First-principles data

Rb4MgBr6 (space group R-3c, No. 167)
functional: EOM-CCSD
average optical absorption energy of the F center from EOM-CCSD: 2.71 eV
photon energy hν of the lowest F-centre band component (EOM-CCSD): 2.27 eV
EOM-CCSD splitting of the F-centre absorption band: 0.80 eV